First-principles data

Q: What does DFT (PBEsol) give for an antimony atom occupying a niobium lattice site (SbNb) in 2H-NbS2 (space group P6_3/mmc, No. 194) (1/8 substitution) (remark: doubtful: it includes the strain energy of another functional's geometry)?
A: The substitution energy E_sub is 4.61 eV.